Relaxed structures from a DFT study of AlH(CH3) adsorbed on Al-terminated RuAl(100) precovered with 1.9 chd per nm²

They can include metastable forms and reference structures, such as a clean host or a free molecule. Learned potentials proposed many of the starting structures, and made any amorphous part.

A slab (Al73C19H28Ru54), relaxed in rev-vdW-DF2 with the first 72 atoms held:
174
Lattice="12.6974 0 0 0 12.6974 0 0 0 25" pbc="T T F"
Al 0 0 6
Al 4.233 0 6
Al 8.465 0 6
Al 2.116 2.116 6
Al 6.349 2.116 6
Al 10.581 2.116 6
Al 0 4.233 6
Al 4.233 4.233 6
Al 8.465 4.233 6
Al 2.116 6.349 6
Al 6.349 6.349 6
Al 10.581 6.349 6
Al 0 8.465 6
Al 4.233 8.465 6
Al 8.465 8.465 6
Al 2.116 10.581 6
Al 6.349 10.581 6
Al 10.581 10.581 6
Ru 2.116 0 7.496
Ru 6.349 0 7.496
Ru 10.581 0 7.496
Ru 0 2.116 7.496
Ru 4.233 2.116 7.496
Ru 8.465 2.116 7.496
Ru 2.116 4.233 7.496
Ru 6.349 4.233 7.496
Ru 10.581 4.233 7.496
Ru 0 6.349 7.496
Ru 4.233 6.349 7.496
Ru 8.465 6.349 7.496
Ru 2.116 8.465 7.496
Ru 6.349 8.465 7.496
Ru 10.581 8.465 7.496
Ru 0 10.581 7.496
Ru 4.233 10.581 7.496
Ru 8.465 10.581 7.496
Al 0 0 8.993
Al 4.233 0 8.993
Al 8.465 0 8.993
Al 2.116 2.116 8.993
Al 6.349 2.116 8.993
Al 10.581 2.116 8.993
Al 0 4.233 8.993
Al 4.233 4.233 8.993
Al 8.465 4.233 8.993
Al 2.116 6.349 8.993
Al 6.349 6.349 8.993
Al 10.581 6.349 8.993
Al 0 8.465 8.993
Al 4.233 8.465 8.993
Al 8.465 8.465 8.993
Al 2.116 10.581 8.993
Al 6.349 10.581 8.993
Al 10.581 10.581 8.993
Ru 2.116 0 10.489
Ru 6.349 0 10.489
Ru 10.581 0 10.489
Ru 0 2.116 10.489
Ru 4.233 2.116 10.489
Ru 8.465 2.116 10.489
Ru 2.116 4.233 10.489
Ru 6.349 4.233 10.489
Ru 10.581 4.233 10.489
Ru 0 6.349 10.489
Ru 4.233 6.349 10.489
Ru 8.465 6.349 10.489
Ru 2.116 8.465 10.489
Ru 6.349 8.465 10.489
Ru 10.581 8.465 10.489
Ru 0 10.581 10.489
Ru 4.233 10.581 10.489
Ru 8.465 10.581 10.489
Al 10.602 10.594 11.949
Al 8.444 0.01 11.974
Al 2.126 2.125 11.974
Al 6.355 2.109 11.978
Al 10.578 2.133 11.965
Al -0.001 4.246 11.975
Al 4.214 4.226 11.956
Al 8.482 4.23 11.982
Al 10.592 6.346 11.971
Al 2.119 6.35 12.002
Al 6.361 6.352 11.964
Al 0.007 8.445 11.984
Al 4.226 8.46 11.967
Al 8.444 8.46 11.959
Al 2.103 10.566 11.971
Al 6.336 10.585 11.966
Al 4.259 12.696 11.965
Al 12.685 12.693 11.95
Ru 0.032 2.133 13.514
Ru 4.246 2.088 13.512
Ru 6.364 4.234 13.456
Ru 10.58 4.253 13.533
Ru 4.275 6.342 13.511
Ru 8.441 6.386 13.539
Ru 6.378 8.416 13.546
Ru 10.547 8.501 13.452
Ru 0.011 10.563 13.548
Ru 4.197 10.588 13.488
Ru 8.473 10.583 13.453
Ru 2.125 12.688 13.451
Ru 10.542 12.692 13.478
Ru 6.369 0.05 13.584
Ru 8.439 2.086 13.555
Ru 2.1 4.191 13.55
Ru 0.035 6.326 13.592
Ru 2.096 8.495 13.561
Al 12.683 0.004 14.696
Al 10.582 2.108 14.731
Al 4.242 4.209 14.719
Al 6.339 10.581 14.696
Al 8.45 4.241 14.849
Al 10.545 6.427 14.765
Al 4.241 8.475 14.754
Al 10.565 10.601 14.846
Al 12.684 4.19 14.899
Al 2.231 6.336 14.864
Al 12.62 8.482 14.874
Al 4.223 12.684 14.857
Al 2.144 2.018 14.99
Al 6.341 2.211 15.02
Al 6.358 6.264 15.04
Al 8.471 8.556 15.003
Al 2.103 10.656 15.035
Al 8.46 12.614 15.041
Al 0.13 6.38 16.487
H 1.876 6.374 16.601
H 0.211 0.518 16.655
H 4.425 3.702 16.706
H 6.585 10.059 16.665
H 12.668 3.39 16.892
C 2.215 1.372 17.049
C 6.681 5.81 17.049
C 2.433 11.103 17.044
C 8.817 12.149 17.046
C 6.436 2.849 17.077
C 7.864 4.914 17.114
C 8.578 9.188 17.058
C 10.003 11.252 17.087
C 3.622 11.985 17.102
C 3.494 0.663 17.155
C 7.724 3.541 17.18
C 9.864 9.877 17.156
H 4.397 1.256 17.317
H 8.62 2.931 17.343
C 12.555 4.438 17.258
H 8.859 5.345 17.282
H 10.761 9.263 17.308
H 4.613 11.552 17.271
H 10.997 11.679 17.26
H 9.088 0.425 17.497
C 1.002 0.522 17.462
C 5.231 3.712 17.496
H 6.941 6.787 17.492
C 7.373 10.046 17.473
H 2.679 10.119 17.483
H 6.481 1.901 17.639
H 2.259 2.321 17.608
H 8.617 8.232 17.605
H 11.556 4.462 17.723
H 4.609 5.769 17.774
H 0.376 11.164 17.795
H 6.764 12.1 17.819
C 5.535 5.175 17.864
C 7.688 11.498 17.873
C 1.3 11.762 17.859
H 0.621 4.498 18.054
H 0.457 1.019 18.285
H 4.704 3.238 18.343
H 6.824 9.551 18.295
H 5.819 5.196 18.933
H 7.994 11.492 18.937
H 1.595 11.762 18.926

A slab (Al73C19H28Ru54), relaxed in rev-vdW-DF2 with the first 72 atoms held:
174
Lattice="12.6974 0 0 0 12.6974 0 0 0 25" pbc="T T F"
Al 0 0 6
Al 4.233 0 6
Al 8.465 0 6
Al 2.116 2.116 6
Al 6.349 2.116 6
Al 10.581 2.116 6
Al 0 4.233 6
Al 4.233 4.233 6
Al 8.465 4.233 6
Al 2.116 6.349 6
Al 6.349 6.349 6
Al 10.581 6.349 6
Al 0 8.465 6
Al 4.233 8.465 6
Al 8.465 8.465 6
Al 2.116 10.581 6
Al 6.349 10.581 6
Al 10.581 10.581 6
Ru 2.116 0 7.496
Ru 6.349 0 7.496
Ru 10.581 0 7.496
Ru 0 2.116 7.496
Ru 4.233 2.116 7.496
Ru 8.465 2.116 7.496
Ru 2.116 4.233 7.496
Ru 6.349 4.233 7.496
Ru 10.581 4.233 7.496
Ru 0 6.349 7.496
Ru 4.233 6.349 7.496
Ru 8.465 6.349 7.496
Ru 2.116 8.465 7.496
Ru 6.349 8.465 7.496
Ru 10.581 8.465 7.496
Ru 0 10.581 7.496
Ru 4.233 10.581 7.496
Ru 8.465 10.581 7.496
Al 0 0 8.993
Al 4.233 0 8.993
Al 8.465 0 8.993
Al 2.116 2.116 8.993
Al 6.349 2.116 8.993
Al 10.581 2.116 8.993
Al 0 4.233 8.993
Al 4.233 4.233 8.993
Al 8.465 4.233 8.993
Al 2.116 6.349 8.993
Al 6.349 6.349 8.993
Al 10.581 6.349 8.993
Al 0 8.465 8.993
Al 4.233 8.465 8.993
Al 8.465 8.465 8.993
Al 2.116 10.581 8.993
Al 6.349 10.581 8.993
Al 10.581 10.581 8.993
Ru 2.116 0 10.489
Ru 6.349 0 10.489
Ru 10.581 0 10.489
Ru 0 2.116 10.489
Ru 4.233 2.116 10.489
Ru 8.465 2.116 10.489
Ru 2.116 4.233 10.489
Ru 6.349 4.233 10.489
Ru 10.581 4.233 10.489
Ru 0 6.349 10.489
Ru 4.233 6.349 10.489
Ru 8.465 6.349 10.489
Ru 2.116 8.465 10.489
Ru 6.349 8.465 10.489
Ru 10.581 8.465 10.489
Ru 0 10.581 10.489
Ru 4.233 10.581 10.489
Ru 8.465 10.581 10.489
Al 12.695 0.004 11.938
Al 10.6 2.128 11.947
Al 2.115 2.115 11.969
Al 6.326 2.116 11.958
Al 0.007 4.233 11.96
Al 4.234 4.229 11.974
Al 8.46 4.244 11.972
Al 2.103 6.343 11.96
Al 6.372 6.345 11.958
Al 10.564 6.371 11.998
Al 4.222 8.476 11.951
Al 8.492 8.459 12.002
Al 12.686 8.46 11.98
Al 2.127 10.579 11.963
Al 6.343 10.589 11.963
Al 10.579 10.552 11.971
Al 4.252 12.695 11.988
Al 8.449 12.687 11.959
Ru 8.471 2.11 13.445
Ru 10.552 0.036 13.464
Ru 0.02 2.115 13.518
Ru 4.19 2.151 13.534
Ru 10.557 4.206 13.509
Ru 6.35 4.256 13.51
Ru 4.241 6.355 13.453
Ru 12.676 6.35 13.494
Ru 2.174 8.507 13.541
Ru 6.298 8.454 13.466
Ru 0.032 10.576 13.479
Ru 8.466 10.623 13.535
Ru 2.128 12.692 13.463
Ru 6.364 12.693 13.539
Ru 2.152 4.18 13.552
Ru 8.463 6.301 13.57
Ru 4.204 10.55 13.558
Ru 10.591 8.451 13.849
Al 12.694 0.002 14.698
Al 6.333 2.133 14.703
Al 0.013 4.222 14.745
Al 2.123 6.342 14.702
Al 10.614 10.725 14.745
Al 4.224 0.015 14.846
Al 10.577 2.11 14.845
Al 0.161 8.473 14.82
Al 8.31 8.466 14.771
Al 6.328 10.569 14.76
Al 10.573 6.148 14.922
Al 6.321 6.352 14.859
Al 8.462 0.101 15.024
Al 8.437 4.114 14.995
Al 4.255 4.316 14.998
Al 4.235 8.389 15.033
Al 2.118 10.679 15.018
Al 2.11 2.017 15.052
Al 10.59 8.264 16.38
H 2.316 5.771 16.648
H 6.553 2.582 16.704
H 10.599 6.524 16.66
H 0.196 12.179 16.677
C 8.844 0.54 17.025
C 3.628 0.635 17.107
C 2.447 1.542 17.056
C 10.014 1.46 17.077
C 8.542 3.488 17.067
C 4.334 4.963 17.051
C 5.716 7.062 17.125
C 4.523 7.938 17.054
C 2.179 11.284 17.081
C 9.841 2.829 17.167
C 5.604 5.686 17.168
C 3.471 11.962 17.191
H 4.624 1.053 17.292
H 11.015 1.054 17.262
H 10.722 3.461 17.33
H 6.512 5.103 17.332
H 6.704 7.504 17.297
H 4.36 11.342 17.351
H 2.722 2.512 17.508
C 7.358 2.601 17.495
C 3.107 5.797 17.451
H 4.761 8.913 17.518
C 0.98 12.155 17.489
H 9.135 12.261 17.456
H 4.386 4.015 17.612
H 8.564 4.448 17.609
H 2.197 10.323 17.619
H 2.434 7.838 17.728
H 6.801 0.528 17.82
H 0.4 1.521 17.843
C 3.372 7.266 17.836
C 1.315 0.904 17.889
C 7.711 1.152 17.872
H 10.553 10.237 18.061
C 10.514 9.139 18.151
H 6.822 3.069 18.339
H 2.57 5.3 18.279
H 0.423 11.666 18.309
H 9.586 8.88 18.685
H 11.362 8.822 18.778
H 8.026 1.153 18.933
H 3.63 7.287 18.912
H 1.628 0.891 18.951

A slab (Al73C19H28Ru54), relaxed in rev-vdW-DF2 with the first 72 atoms held:
174
Lattice="12.6974 0 0 0 12.6974 0 0 0 25" pbc="T T F"
Al 0 0 6
Al 4.233 0 6
Al 8.465 0 6
Al 2.116 2.116 6
Al 6.349 2.116 6
Al 10.581 2.116 6
Al 0 4.233 6
Al 4.233 4.233 6
Al 8.465 4.233 6
Al 2.116 6.349 6
Al 6.349 6.349 6
Al 10.581 6.349 6
Al 0 8.465 6
Al 4.233 8.465 6
Al 8.465 8.465 6
Al 2.116 10.581 6
Al 6.349 10.581 6
Al 10.581 10.581 6
Ru 2.116 0 7.496
Ru 6.349 0 7.496
Ru 10.581 0 7.496
Ru 0 2.116 7.496
Ru 4.233 2.116 7.496
Ru 8.465 2.116 7.496
Ru 2.116 4.233 7.496
Ru 6.349 4.233 7.496
Ru 10.581 4.233 7.496
Ru 0 6.349 7.496
Ru 4.233 6.349 7.496
Ru 8.465 6.349 7.496
Ru 2.116 8.465 7.496
Ru 6.349 8.465 7.496
Ru 10.581 8.465 7.496
Ru 0 10.581 7.496
Ru 4.233 10.581 7.496
Ru 8.465 10.581 7.496
Al 0 0 8.993
Al 4.233 0 8.993
Al 8.465 0 8.993
Al 2.116 2.116 8.993
Al 6.349 2.116 8.993
Al 10.581 2.116 8.993
Al 0 4.233 8.993
Al 4.233 4.233 8.993
Al 8.465 4.233 8.993
Al 2.116 6.349 8.993
Al 6.349 6.349 8.993
Al 10.581 6.349 8.993
Al 0 8.465 8.993
Al 4.233 8.465 8.993
Al 8.465 8.465 8.993
Al 2.116 10.581 8.993
Al 6.349 10.581 8.993
Al 10.581 10.581 8.993
Ru 2.116 0 10.489
Ru 6.349 0 10.489
Ru 10.581 0 10.489
Ru 0 2.116 10.489
Ru 4.233 2.116 10.489
Ru 8.465 2.116 10.489
Ru 2.116 4.233 10.489
Ru 6.349 4.233 10.489
Ru 10.581 4.233 10.489
Ru 0 6.349 10.489
Ru 4.233 6.349 10.489
Ru 8.465 6.349 10.489
Ru 2.116 8.465 10.489
Ru 6.349 8.465 10.489
Ru 10.581 8.465 10.489
Ru 0 10.581 10.489
Ru 4.233 10.581 10.489
Ru 8.465 10.581 10.489
Al 4.226 8.469 11.943
Al 2.135 10.581 11.948
Al 12.69 0.009 11.966
Al 2.1 2.137 11.975
Al 6.343 2.112 11.958
Al 10.599 2.114 11.954
Al 0.027 4.232 11.998
Al 4.222 4.234 11.986
Al 8.454 4.243 11.956
Al 2.112 6.318 11.991
Al 6.355 6.344 11.967
Al 10.579 6.355 11.966
Al 8.485 8.464 11.986
Al 12.684 8.454 11.965
Al 6.347 10.582 11.97
Al 10.558 10.582 11.958
Al 4.243 12.696 11.956
Al 8.465 12.694 11.976
Ru 0.005 10.584 13.447
Ru 10.583 0.022 13.513
Ru 4.226 2.121 13.48
Ru 8.476 2.122 13.454
Ru 10.536 4.222 13.471
Ru 6.398 4.276 13.546
Ru 4.251 6.345 13.483
Ru 0.011 6.395 13.549
Ru 2.085 8.486 13.476
Ru 6.362 8.459 13.458
Ru 10.594 8.462 13.533
Ru 4.252 10.589 13.52
Ru 8.421 10.618 13.534
Ru 2.093 12.657 13.495
Ru 12.678 2.067 13.559
Ru 8.434 6.319 13.557
Ru 6.381 12.647 13.559
Ru 2.126 4.237 13.791
Al 4.239 0 14.748
Al 6.366 2.114 14.706
Al 4.231 8.47 14.694
Al 10.564 10.597 14.704
Al 2.11 1.984 14.769
Al 12.571 4.234 14.751
Al 10.566 6.337 14.757
Al 8.455 8.48 14.846
Al 2.112 10.554 14.845
Al 10.547 2.121 14.865
Al 4.385 4.247 14.868
Al 2.148 6.527 14.877
Al 8.488 0.083 15.001
Al 8.467 4.16 15.032
Al 6.337 6.444 15.017
Al 12.69 8.574 15.023
Al 12.675 12.588 15.001
Al 6.341 10.482 15.05
Al 2.21 4.442 16.391
H 2.205 6.182 16.617
H 6.555 1.542 16.652
H 4.423 7.944 16.672
H 10.791 11.079 16.702
C 0.358 9.007 17.029
C 8.573 0.733 17.055
C 9.955 2.833 17.123
C 8.761 3.708 17.053
C 6.407 7.052 17.078
C 7.857 9.097 17.103
C 1.538 9.91 17.084
C 6.677 10.005 17.052
C 0.092 11.96 17.065
C 9.842 1.457 17.169
C 7.698 7.726 17.189
C 1.386 11.282 17.163
H 10.752 0.875 17.334
H 10.943 3.275 17.296
H 8.587 7.105 17.349
H 2.533 9.488 17.263
H 8.853 9.515 17.291
H 2.277 11.899 17.326
C 7.346 1.568 17.454
H 8.999 4.685 17.514
C 5.207 7.923 17.484
H 0.638 8.027 17.455
H 6.952 10.975 17.503
C 11.595 11.087 17.494
H 0.127 0.217 17.618
H 6.421 6.088 17.61
H 8.626 12.483 17.616
H 6.674 3.609 17.733
C 7.612 3.037 17.838
H 11.01 9.022 17.815
H 4.629 9.986 17.837
C 5.543 9.369 17.884
C 11.927 9.634 17.871
H 1.55 2.528 18.021
C 1.599 3.627 18.092
H 6.81 1.072 18.283
H 4.648 7.433 18.301
H 11.064 11.562 18.338
H 0.596 3.988 18.371
H 7.874 3.058 18.913
H 2.285 3.882 18.915
H 5.854 9.355 18.946
H 12.239 9.629 18.933

A slab (Al73C19H28Ru54), relaxed in rev-vdW-DF2 with the first 72 atoms held:
174
Lattice="12.6974 0 0 0 12.6974 0 0 0 25" pbc="T T F"
Al 0 0 6
Al 4.233 0 6
Al 8.465 0 6
Al 2.116 2.116 6
Al 6.349 2.116 6
Al 10.581 2.116 6
Al 0 4.233 6
Al 4.233 4.233 6
Al 8.465 4.233 6
Al 2.116 6.349 6
Al 6.349 6.349 6
Al 10.581 6.349 6
Al 0 8.465 6
Al 4.233 8.465 6
Al 8.465 8.465 6
Al 2.116 10.581 6
Al 6.349 10.581 6
Al 10.581 10.581 6
Ru 2.116 0 7.496
Ru 6.349 0 7.496
Ru 10.581 0 7.496
Ru 0 2.116 7.496
Ru 4.233 2.116 7.496
Ru 8.465 2.116 7.496
Ru 2.116 4.233 7.496
Ru 6.349 4.233 7.496
Ru 10.581 4.233 7.496
Ru 0 6.349 7.496
Ru 4.233 6.349 7.496
Ru 8.465 6.349 7.496
Ru 2.116 8.465 7.496
Ru 6.349 8.465 7.496
Ru 10.581 8.465 7.496
Ru 0 10.581 7.496
Ru 4.233 10.581 7.496
Ru 8.465 10.581 7.496
Al 0 0 8.993
Al 4.233 0 8.993
Al 8.465 0 8.993
Al 2.116 2.116 8.993
Al 6.349 2.116 8.993
Al 10.581 2.116 8.993
Al 0 4.233 8.993
Al 4.233 4.233 8.993
Al 8.465 4.233 8.993
Al 2.116 6.349 8.993
Al 6.349 6.349 8.993
Al 10.581 6.349 8.993
Al 0 8.465 8.993
Al 4.233 8.465 8.993
Al 8.465 8.465 8.993
Al 2.116 10.581 8.993
Al 6.349 10.581 8.993
Al 10.581 10.581 8.993
Ru 2.116 0 10.489
Ru 6.349 0 10.489
Ru 10.581 0 10.489
Ru 0 2.116 10.489
Ru 4.233 2.116 10.489
Ru 8.465 2.116 10.489
Ru 2.116 4.233 10.489
Ru 6.349 4.233 10.489
Ru 10.581 4.233 10.489
Ru 0 6.349 10.489
Ru 4.233 6.349 10.489
Ru 8.465 6.349 10.489
Ru 2.116 8.465 10.489
Ru 6.349 8.465 10.489
Ru 10.581 8.465 10.489
Ru 0 10.581 10.489
Ru 4.233 10.581 10.489
Ru 8.465 10.581 10.489
Al 10.602 6.348 11.943
Al 2.135 10.57 11.947
Al 4.227 12.691 11.936
Al 8.483 0.005 11.989
Al 12.68 0.013 11.961
Al 2.108 2.145 11.972
Al 6.361 2.118 11.963
Al 10.574 2.109 11.966
Al 0.024 4.231 12.004
Al 4.22 4.245 11.981
Al 8.459 4.222 11.951
Al 2.119 6.326 11.998
Al 6.332 6.357 11.98
Al 4.242 8.46 11.966
Al 8.459 8.47 11.972
Al 12.696 8.454 11.965
Al 6.346 10.573 11.975
Al 10.558 10.591 11.951
Ru 0.004 10.588 13.444
Ru 6.357 0.005 13.46
Ru 10.593 0.006 13.54
Ru 4.258 2.12 13.468
Ru 12.692 2.073 13.547
Ru 6.407 4.203 13.518
Ru 10.527 4.23 13.486
Ru 4.236 6.349 13.518
Ru 8.459 6.346 13.45
Ru 0.024 6.39 13.546
Ru 2.091 8.492 13.509
Ru 10.581 8.463 13.486
Ru 8.421 10.55 13.532
Ru 4.25 10.581 13.516
Ru 2.082 12.659 13.468
Ru 8.43 2.152 13.567
Ru 6.386 8.496 13.564
Ru 2.121 4.245 13.852
Al 2.146 1.971 14.747
Al 10.572 6.357 14.713
Al 4.246 8.479 14.749
Al 10.564 10.572 14.704
Al 4.228 12.695 14.694
Al 10.554 2.115 14.778
Al 4.396 4.218 14.803
Al 12.541 4.235 14.787
Al 8.446 12.684 14.849
Al 6.383 6.347 14.85
Al 2.132 6.55 14.921
Al 2.108 10.585 14.851
Al 6.336 2.027 15.008
Al 8.454 4.322 15.042
Al 8.503 8.388 14.989
Al 12.66 8.574 14.979
Al 6.343 10.673 15.044
Al 12.693 12.589 15.031
Al 2.132 4.434 16.379
H 4.385 0.494 16.661
H 2.139 6.175 16.66
H 10.483 6.881 16.663
H 10.74 10.094 16.682
C 8.167 4.826 17.046
C 6.668 11.161 17.047
C 0.364 12.114 17.026
C 6.357 1.412 17.079
C 7.008 5.763 17.117
C 8.495 7.778 17.065
C 0.021 9.169 17.059
C 1.523 11.174 17.078
C 7.837 12.087 17.104
C 7.656 0.758 17.199
C 7.196 7.13 17.201
C 1.326 9.806 17.175
H 6.006 5.368 17.326
H 2.197 9.161 17.337
H 2.526 11.564 17.286
H 8.837 11.684 17.302
H 8.534 1.393 17.363
H 6.32 7.769 17.365
H 0.668 0.381 17.474
C 5.167 0.525 17.474
H 7.879 3.872 17.522
C 9.683 6.888 17.458
C 11.543 10.067 17.475
H 6.957 10.201 17.512
H 6.348 2.374 17.616
H 0.011 8.195 17.573
H 8.511 8.744 17.595
H 10.248 4.815 17.748
C 9.34 5.437 17.841
H 4.617 11.15 17.821
H 11.013 12.147 17.81
C 11.914 11.51 17.862
C 5.521 11.78 17.874
H 2.117 2.464 18.063
C 2.078 3.562 18.152
H 4.6 1.004 18.292
H 10.237 7.354 18.292
H 10.994 9.601 18.312
H 1.154 3.82 18.693
H 2.93 3.88 18.773
H 9.069 5.436 18.914
H 12.224 11.496 18.925
H 5.826 11.798 18.938
